## amorphous InGaZnO₄, O atom (bonded to 1 In, 1 Ga and 1 Zn; 3.01 Å from the defect) at an O vacancy holding two H (charge 0; as two H on metals; the missing O was bonded to 1 In, 1 Ga and 1 Zn; nearest metals Ga at 1.9 Å, Zn at 2.3 Å, In at 2.5 Å, Ga at 2.8 Å and Ga at 3.1 Å)
HSE06 on r2SCAN geometries results
remark: such values missed their lab check; a learned potential made the glass; includes a lasting rearrangement of the glass
nuclear quadrupole coupling constant C_Q of ¹⁷O: -3.62 MHz

## amorphous indium zinc oxide with an atomic In:Zn ratio of 5:1, O atom (bonded to 3 In and 1 Zn; 3.14 Å from the defect) at an O vacancy (charge 0; the missing O was bonded to 4 In; nearest metals In at 2.0 Å, In at 2.1 Å, In at 2.3 Å, In at 2.4 Å and In at 3.5 Å)
r2SCAN meta-GGA results
remark: such values missed their lab check; a learned potential made the glass; it may ionize in a larger cell
nuclear quadrupole coupling constant C_Q of ¹⁷O: 2.13 MHz
EFG asymmetry parameter η: 0.51

## non-crystalline In–Ga–Zn oxide with [In]:[Ga]:[Zn] = 3:1:2, O atom (bonded to 2 In and 1 Zn at 1.87 to 2.06 Å), defect-free, quenched sample 2
HSE06 on r2SCAN geometries results
remark: such values missed their lab check; a learned potential made the glass
nuclear quadrupole coupling constant C_Q of ¹⁷O: 3.62 MHz

## non-crystalline In–Ga–Zn oxide with [In]:[Ga]:[Zn] = 1:3:2, O atom (bonded to 1 In, 1 Ga and 1 Zn; 3.23 Å from the defect) at interstitial H (charge -1; as a hydroxyl; nearest metals Zn at 2.4 Å, In at 2.7 Å, Ga at 2.7 Å, Zn at 2.7 Å and In at 2.8 Å)
r2SCAN meta-GGA results
remark: such values missed their lab check; a learned potential made the glass; metals trap two of the electrons, and in HSE06 such forms are almost never as stable as charge +1; includes a lasting rearrangement of the glass
nuclear quadrupole coupling constant C_Q of ¹⁷O: 4.06 MHz
EFG asymmetry parameter η: 0.47

## amorphous In-Ga-Zn oxide (In:Ga:Zn = 1:1:4), O atom (bonded to 1 In and 3 Zn; 3.74 Å from the defect) at interstitial H (charge -1; as H on metal; nearest metals Zn at 1.7 Å, Zn at 1.8 Å, Zn at 2.2 Å, Zn at 2.7 Å and Zn at 2.9 Å)
LAK on r2SCAN geometries results
remark: such values missed their lab check; a learned potential made the glass; usually not the lowest form at this charge; the sign means little, as η is near 1
nuclear quadrupole coupling constant C_Q of ¹⁷O: 1.82 MHz

## non-crystalline In–Ga–Zn oxide with [In]:[Ga]:[Zn] = 5:1:6, O atom (bonded to 2 In, 1 Ga and 1 Zn at 1.95 to 2.21 Å), defect-free, quenched sample 4
r2SCAN meta-GGA results
remark: such values missed their lab check; a learned potential made the glass
nuclear quadrupole coupling constant C_Q of ¹⁷O: 0.87 MHz
EFG asymmetry parameter η: 0.40

## non-crystalline In–Ga–Zn oxide with [In]:[Ga]:[Zn] = 4:2:3, O atom (of a hydroxyl; neighbours Ga at 1.96 Å (which has 3 O), Zn at 1.99 Å (4 O), In at 2.30 Å (5 O); H at 1.035 Å; 1.04 Å from the defect) at an O vacancy holding two H (charge +2; as one H on metal and a hydroxyl; the missing O was bonded to 2 In and 2 Ga; nearest metals Ga at 1.8 Å, Ga at 2.2 Å, In at 2.4 Å, In at 2.5 Å and Zn at 3.5 Å)
LAK on r2SCAN geometries results
remark: such values missed their lab check; a learned potential made the glass
nuclear quadrupole coupling constant C_Q of ¹⁷O: -2.73 MHz
EFG asymmetry parameter η: 0.28

## non-crystalline In–Ga–Zn oxide with [In]:[Ga]:[Zn] = 10:1:1, O atom (bonded to 3 In and 1 Ga; 3.41 Å from the defect) at interstitial H (charge +1; as a hydroxyl; nearest metals In at 2.6 Å, In at 2.6 Å, Ga at 2.7 Å, In at 3.1 Å and Zn at 3.2 Å)
r2SCAN meta-GGA results
remark: such values missed their lab check; a learned potential made the glass
nuclear quadrupole coupling constant C_Q of ¹⁷O: 2.21 MHz
EFG asymmetry parameter η: 0.72

## amorphous indium gallium oxide with an atomic In:Ga ratio of 3:1, O atom (bonded to 4 In at 2.09 to 2.25 Å), defect-free, quenched sample 4
r2SCAN meta-GGA results
remark: such values missed their lab check; a learned potential made the glass
nuclear quadrupole coupling constant C_Q of ¹⁷O: -3.16 MHz
EFG asymmetry parameter η: 0.40

## amorphous indium gallium oxide with an atomic In:Ga ratio of 1:2, O atom (bonded to 1 In and 1 Ga; to 1 In and 2 Ga without the defect; 3.39 Å from the defect) at an O vacancy (charge +2; the missing O was bonded to 1 In and 2 Ga; nearest metals In at 1.9 Å, Ga at 2.0 Å, Ga at 2.1 Å, In at 3.3 Å and In at 3.4 Å)
r2SCAN meta-GGA results
remark: such values missed their lab check; a learned potential made the glass; includes a lasting rearrangement of the glass
nuclear quadrupole coupling constant C_Q of ¹⁷O: 5.49 MHz
EFG asymmetry parameter η: 0.23

## amorphous In-Ga oxide (In:Ga = 2:1), O atom (bonded to 3 In and 1 Ga; 3.51 Å from the defect) at interstitial H (charge +1; as a hydroxyl; nearest metals Ga at 2.5 Å, Ga at 2.6 Å, In at 2.7 Å, In at 2.8 Å and In at 2.9 Å)
HSE06 on r2SCAN geometries results
remark: such values missed their lab check; a learned potential made the glass
nuclear quadrupole coupling constant C_Q of ¹⁷O: -3.37 MHz

## amorphous Ga₂O₃, O atom (bonded to 3 Ga; 3.69 Å from the defect) at interstitial H (charge -1; as H on metal; nearest metals Ga at 1.7 Å, Ga at 1.8 Å, Ga at 2.6 Å, Ga at 3.2 Å and Ga at 3.4 Å)
r2SCAN meta-GGA results
remark: such values missed their lab check; a learned potential made the glass; usually not the lowest form at this charge
nuclear quadrupole coupling constant C_Q of ¹⁷O: 5.03 MHz
EFG asymmetry parameter η: 0.22

## non-crystalline In–Ga–Zn oxide with [In]:[Ga]:[Zn] = 2:2:1, O atom (bonded to 3 Ga at 1.88 to 1.91 Å), defect-free, quenched sample 1
r2SCAN with semicore states results
remark: such values missed their lab check; a learned potential made the glass
nuclear quadrupole coupling constant C_Q of ¹⁷O: 5.80 MHz

## amorphous indium zinc oxide with an atomic In:Zn ratio of 1:2, O atom (bonded to 2 In and 1 Zn; 3.57 Å from the defect) at an O vacancy holding one H (charge +1; as H on metal; the missing O was bonded to 2 In and 2 Zn; nearest metals Zn at 1.9 Å, In at 2.1 Å, In at 2.3 Å, Zn at 2.9 Å and Zn at 3.5 Å)
r2SCAN meta-GGA results
remark: such values missed their lab check; a learned potential made the glass
nuclear quadrupole coupling constant C_Q of ¹⁷O: 3.69 MHz
EFG asymmetry parameter η: 0.15

## amorphous In-Ga-Zn oxide (In:Ga:Zn = 1:1:2), O atom (bonded to 1 In and 2 Ga; 3.37 Å from the defect) at interstitial H (charge +1; as a hydroxyl; nearest metals Zn at 2.2 Å, Zn at 2.5 Å, In at 2.6 Å, In at 2.8 Å and In at 2.8 Å)
LAK on r2SCAN geometries results
remark: such values missed their lab check; a learned potential made the glass
nuclear quadrupole coupling constant C_Q of ¹⁷O: -3.72 MHz